DFT results

crystal, space group, theory, "r2SCAN-BTE phonon thermal conductivity at 300 K, maximised over all directions [W/m·K]"
ordered Ga₀.₂Al₀.₈Sb, Imm2, r2SCAN+rVV10, 41.49